Crystal & Symmetry & Case & Theory & Distance from Cu to its nearest atom (in the bulk, charge -1) [Å] & Löwdin charge of Cu (in the bulk, charge -1) [e] & Hirshfeld moment of Cu (in the bulk, charge -1) [μB] \\
\hline
gallium nitride GaN & P6$_{3}$mc & Cu_Ga at the perfect basal screw dislocation, Burgers vector 1/3⟨11-20⟩, line along ⟨11-20⟩, core structure: shuffle set, in the middle of a six-membered ring, one defect per 12.7 Å of line & r2SCAN meta-GGA & 1.96 & 1.22 & 0.61 \\